DFT results

We ran HISS on regular Si-O bond near the a-La₂O₃/a-SiO₂ interface (2.7 Å into the amorphous SiO2 from interface 1, total charge 0, reaction: Si-O + a free H atom → Si• + H-O) (remark: one path at one site in one model; an end point may not be fully relaxed; may include a change elsewhere in the stack; more than one step, with one saddle converged; not checked against measurements) and found that its forward barrier is 0.08 eV.

When a regular Si-O bond near the interface of SiO2 on the polar faces of 4H-SiC (1.7 Å into the amorphous SiO2 from interface 1, the Si face, (0001), of 4H-SiC against SiO2, total charge 0, reaction: Si-O + H2 → Si-H + H-O) is calculated with HISS (remark: one path at one site in one model; not checked against measurements), the forward barrier is 3.24 eV, the reverse barrier is 1.35 eV and the reaction energy (final less initial state) is 1.89 eV.

We ran r²SCAN on an N dangling bond (backed by three Ga) near the interface of Si3N4 on the polar faces of GaN (0.9 Å into the GaN from interface 2, the N face, (000-1), of GaN against Si3N4, total charge 0, reaction: N-H + H′2 → N-H′ + HH′) (remark: one path at one site in one model; not checked against measurements) and found that its forward barrier is 2.13 eV, its reverse barrier is 1.42 eV and its reaction energy (final less initial state) is 0.71 eV.

When an O vacancy near the interface of amorphous SiO2 on amorphous InGaZnO4 (6.4 Å into the amorphous InGaZnO4 from interface 1, total charge +2, reaction: H in the O vacancy + H on a nearby anion → the vacancy + H2) is calculated with r²SCAN (remark: one path at one site in one model; the reactants have a lower arrangement; not checked against measurements), the forward barrier is 0.91 eV and the reaction energy (final less initial state) is 0.52 eV.

When normal O site near the interface of an amorphous HfO₂ film on amorphous In₃GaZn₂O₈ (2.1 Å into the amorphous HfO2 from interface 2, total charge +1, reaction: O-H → H on another O, sought towards the channel's middle) is calculated with HISS (remark: one path at one site in one model; the start is hardly a minimum; not checked against measurements), the forward barrier is 0.03 eV and the reaction energy (final less initial state) is -0.52 eV.

We ran r²SCAN on an O vacancy near the interface of Al2O3 on GaN(0001) (2.7 Å into the amorphous Al2O3 from interface 1, the Ga face, (0001), of GaN against Al2O3, total charge 0, reaction: the O vacancy + H2 → 2 H on its cations) (remark: one path at one site in one model; the reactants have a lower arrangement; not checked against measurements) and found that its forward barrier is 0.09 eV and its reaction energy (final less initial state) is -1.66 eV.

When a Si dangling bond back-bonded to three Si atoms near the Si₂N₂O/Si(001) interface (1.0 Å into the Si from interface 2, total charge 0, reaction: Si• + H2 → Si-H + H) is calculated with HISS (remark: one path at one site in one model; the released atom ends up bonded, not free; an end point may not be fully relaxed; the same calculation in HSE06 missed its lab check), the forward barrier is 0.88 eV.

We ran r2SCAN+rVV10 on near-interface trivalent silicon (two Si back bonds, one O back bond), Al₂O₃ on Si(001) (0.6 Å into the Si from interface 2, the lower (001) face of Si against Al2O3, total charge 0, reaction: Si• + H2 → Si-H + H) (remark: one path at one site in one model; the released atom ends up bonded, not free; the same calculation in HSE06 missed its lab check) and found that its forward barrier is 0.89 eV.

We ran HISS on normal O site near the interface of an amorphous HfO₂ film on amorphous InGaZnO₄ (4.1 Å into the amorphous InGaZnO4 from interface 2, total charge +1, reaction: O-H → H on another O, sought towards the channel's middle) (remark: one path at one site in one model; not checked against measurements) and found that its forward barrier is 0.70 eV.

We ran r2SCAN+rVV10 on a Si dangling bond bonded to two O atoms and one Si atom near the interface between SiO₂ and Si(110) (1.4 Å into the amorphous SiO2 from interface 1, total charge 0, reaction: Si• + H2 → Si-H + H) (remark: one path at one site in one model; the released atom ends up bonded, not free; the same calculation in HSE06 missed its lab check) and found that its forward barrier is 0.83 eV, its reverse barrier is 0.76 eV and its reaction energy (final less initial state) is 0.06 eV.

We ran HISS on a regular Si-O bond near the interface of HfO2/SiO2 on Si0.75Ge0.25(001) strained to Si (0.5 Å into the amorphous SiO2 from interface 1, the upper (001) face of Si0.75Ge0.25 against SiO2, total charge 0, reaction: Si-O + NH3 → Si-NH2 + H-O) (remark: one path at one site in one model; may include a change elsewhere in the stack; not checked against measurements) and found that its forward barrier is 3.14 eV.

When Si• with Ge, O and Si back bonds near the interface of HfO₂/SiO₂ on Si₀.₅Ge₀.₅(001) coherently strained to Si (0.4 Å into the Si0.5Ge0.5 from interface 4, the lower (001) face of Si0.5Ge0.5 against SiO2, total charge +1, reaction: Si-H + H in a bond of the channel → bare Si + H2) is calculated with r²SCAN (remark: one path at one site in one model; the same calculation in HSE06 missed its lab check), the forward barrier is 1.19 eV, the reverse barrier is 0.92 eV and the reaction energy (final less initial state) is 0.27 eV.

We ran HSE06 on V_O defect in the interface region of a-Al₂O₃ on a-InGaZn₄O₇ (0.2 Å into the amorphous Al2O3 from interface 1, total charge +1, reaction: H in the O vacancy → the vacancy + H on a nearby anion) (remark: one path at one site in one model; may include a change elsewhere in the stack; not checked against measurements) and found that its forward barrier is 1.28 eV, its reverse barrier is 1.29 eV and its reaction energy (final less initial state) is -0.01 eV.

We ran HSE06 on an O vacancy near the interface of amorphous HfO2 on amorphous SiO2 (2.7 Å into the amorphous HfO2 from interface 1, total charge 0, reaction: the O vacancy + H2 → 2 H on its cations) (remark: one path at one site in one model; an end point may not be fully relaxed; more than one step, with one saddle converged; not checked against measurements) and found that its forward barrier is 0.20 eV.

We ran r²SCAN on a dangling bond on an As atom bonded to one Al, one Ga and one In, near the interface of Al₂O₃ with As-terminated In₀.₅Ga₀.₅As(001) (1.1 Å into the In0.5Ga0.5As from interface 1, the upper As-terminated (001) face of In0.5Ga0.5As against Al2O3, total charge 0, reaction: among the atoms of As• + H2O, a step that breaks O-H and forms As-H) (remark: one path at one site in one model; a more direct path may be much lower; may include a change elsewhere in the stack; not checked against measurements) and found that its forward barrier is 0.34 eV.

We ran RPBE on regular Al-O bond near the a-Al₂O₃/a-InGaZnO₄ interface (0.1 Å into the amorphous InGaZnO4 from interface 1, total charge 0, reaction: Al-O + H2 → Al-H + H-O) (remark: one path at one site in one model; the bonds that change differ from those named; a doubtful saddle; no saddle lies above both ends; not checked against measurements) and found that its forward barrier is 1.51 eV and its reverse barrier is 0.00 eV.